DFT results

1. monoclinic hafnium oxide, pair made of a S-for-O substitution and a C-for-O substitution, q = +2, 3-fold coordinated O site, host O–Hf bond lengths 2.04–2.14 Å: r²SCAN Bader charge of one O atom 4.2 Å from the defect center -1.28 e, Bader charge of one O atom 5.0 Å from the defect center -1.32 e